{"compound": "ordered In0.5Al0.5Sb", "space_group": "R3m", "system": "+0.8% strain applied along the [11-20] axis", "method": "HSEsol", "calculated direct band gap [eV]": 0.904}
{"compound": "AsMg4P2Rb", "space_group": "P4/mmm", "system": "+2.4% strain applied along the [100] axis", "method": "HSE", "calculated direct band gap [eV]": 2.084, "strain energy [meV per atom]": 3.833, "uniaxial stress (tension positive) [GPa]": 2.017}
{"compound": "CsLuO2", "space_group": "R-3m", "method": "r²SCAN", "calculated direct band gap [eV]": 3.016}
{"compound": "CsLaO2", "space_group": "P63/mmc", "method": "MN15-L", "calculated direct band gap [eV]": 3.148}